When Mo₄S₃Se₅ (space group #156) (ordered P3m1 structure with 10% unlike-atom pairs) is calculated with PBE+D3(BJ), the total energy with respect to the P3m1 configuration with 15% unlike-atom pairs is 1.479 meV per atom.